Stillinger-Weber (force field) gives a (100)-oriented Hg2CdS3 surface (Imm2) (10.4 Å thin film) an E_surf of 0.75 J/m².

r2SCAN meta-GGA predicts that Sc4HfN5 (Immm) has a lattice parameter along the a axis of 3.183 Å, a b-axis length of 4.492 Å and a c-axis lattice parameter of 15.93 Å.

r²SCAN+D3(BJ)-ATM predicts that a neutral La-on-Au antisite in SrLaAuSTe2 (Cmcm) (36-atom cell) (remark: doubtful: the moment doesn't fit the electron count, so bands are partly filled on this k-mesh) has a calculated largest eigenvalue gap in the neighborhood of the Fermi level of 0.984 eV and a calculated energy gap between occupied and unoccupied states of 0.000 eV.

SG4 gives a (100)-oriented CrW3B4 surface (Imm2) (7.7 Å thin film) (remark: doubtful: it includes the strain energy of another functional's geometry) an E_surf of 4.19 J/m².

HSE12s predicts that a neutral palladium vacancy defect (VPd) in Pd3Te8 (R-3) (33-atom host supercell) has an average DOS within approximately ±0.4 eV of the Fermi level of 0.417 states/eV per atom.

r2SCAN meta-GGA predicts that an iron-for-vanadium substitution (Fe_{V}) (site 4 of 4) in RuV15 (Pm-3m) (substitution level 1/30) has a lattice parameter along the a axis of 5.940 Å, an average distance from the dopant site to its 8 nearest neighbors of 2.530 Å and an atomic volume change ΔΩ/Ω0 of -0.997 %.

mBEEF predicts that AgSrBa2 (Pnma) has an average DOS within approximately ±0.4 eV of the Fermi level of 1.179 states/eV per atom.

r2SCAN meta-GGA predicts that ordered Hf0.75Zr0.25N (P6_3/mmc) has a ΔEf of -2.01 eV/atom.

HSE06 hybrid DFT predicts that a (100)-oriented NiNb2 surface (I4/mcm) (9.2 Å thin film) has an average DOS within approximately ±0.2 eV of the Fermi level of 0.829 states/eV per atom.

rev-vdW-DF2 gives ordered InSbSe0.75S0.25 (Cm) an effective mass of electrons of 0.64 mₑ.

HSE06 hybrid DFT gives a (100)-oriented SnAg3 surface (Imm2) (6.3 Å thin film) an average DOS within approximately ±0.2 eV of the Fermi level of 0.238 states/eV per atom.

WC predicts that neutral interstitial hydrogen (H_{i}) in Al8Cr (I4/mmm) (27-atom host supercell) has an average DOS within approximately ±0.4 eV of the Fermi level of 0.508 states/eV per atom, a spin polarisation of the electronic states near the Fermi level of -2.50 %, a cell spin magnetic moment of 7.669 μ_B and a maximum site-projected spin moment of 2.212 μ_B.